Computed values

PBEsol ΔSCF on r2SCAN+rVV10 geometries gives a B atom (in B2H6; bonded to 4 H) of reacted B2H6 (rearranged) on hydroxylated monoclinic HfO2(001) surface (7.6 bridging OH/nm²) (surface concentration Γ = 0.95 nm⁻²) (remark: its lab check passed, but had no case like this; other products may be lower) a binding energy E_b of the boron 1s level with respect to the vacuum level of the surface without adsorbates (calibrated to one measured line) of 193.81 eV.
RPBE ΔSCF on r2SCAN+rVV10 geometries gives a B atom (bonded to 3 Cl, and to 2 Cu of the surface) of intact adsorbed BCl3 on clean (100) surface of copper (surface concentration Γ = 0.99 nm⁻²) (remark: its lab check passed, but had no case like this) a B 1s BE (vs. E_F, one-point calibration to experiment) of 191.56 eV.
RPBE ΔSCF on r2SCAN+rVV10 geometries predicts that a B atom (bonded to 3 F, and to N of the surface) of intact adsorbed BF3 on fully NH-covered TiN(111), with NH on the N sites that continue the bulk lattice (surface concentration Γ = 1.08 nm⁻²) (remark: its lab check passed, but had no case like this; an idealized termination) has a B 1s BE (vs. E_F, one-point calibration to experiment) of 193.30 eV.
r2SCAN ΔSCF on r2SCAN+rVV10 geometries gives a B atom (in BCl2; bonded to 2 Cl, and to 2 O of the surface) of reacted BCl3 (split into BCl2 (on Ga and O) and Cl (on Ga)) on bare (010)-oriented β-Ga2O3 surface (surface concentration Γ = 0.73 nm⁻²) (remark: its lab check passed, but had no case like this; the surface is metastable, as it has a lower form; other products may be lower) a binding energy E_b of the boron 1s level with respect to the vacuum level of the surface without adsorbates (calibrated to one measured line) of 199.32 eV.